Compound & System & Functional & Remark & Energetically favored charge state across the whole 4H-SiC bandgap [e] \\
\hline
C on Si's site near the interface of nitrided SiO2 on 4H-SiC(11-20) & 6.8 Å into the 4H-SiC from interface 1 & DFT (r2SCAN) & one site in one model; shallow levels aren't counted & 0.00 \\